Simulation summary

compound & space group & theory & remark & highest zone-center phonon frequency [cm-1] \\
\hline
Ca2Hf3O8 & C2/m & PBE0 & without LO-TO splitting & 665 \\
cubic Sc3Cu3Sb4 & I-43d, No. 220 & r2SCAN meta-GGA & without LO-TO splitting & 238 \\
Cd3ZnSe4 & P-43m & HSEsol & without LO-TO splitting & 199 \\
Si2C5 & Pna21 & r2SCAN meta-GGA & without LO-TO splitting & 1749 \\